AlEt3 adsorbed on bare RuAl(110), molecularly adsorbed at 1.00 per nm² | vdW-DF2 | shortest Al-Ru bond length between adsorbate and surface 2.60 Å
Al(hfac)(CH3) adsorbed on Ru(0001), hfac: hexafluoroacetylacetonate | rev-vdW-DF2 | minimum adsorbate–surface Al–Ru distance 2.69 Å | minimum adsorbate–surface O–Ru distance 2.12 Å | minimum adsorbate–surface C–Ru distance 2.17 Å | intra-adsorbate Al–C bond length 1.95 Å | longest aluminum-oxygen bond length in the adsorbate 1.86 Å | longest oxygen-carbon bond length in the adsorbate 1.42 Å